InGaZnO4 (amorphous, quench rate = 270 K/ps), O atom (bonded to 2 In and 2 Zn at 1.90 to 2.23 Å), pristine, quenched model 7 / HSE06 on r2SCAN geometries (remark: such values missed their lab check; a learned potential made the glass) / nuclear quadrupole coupling constant C_Q of ¹⁷O: 2.72 MHz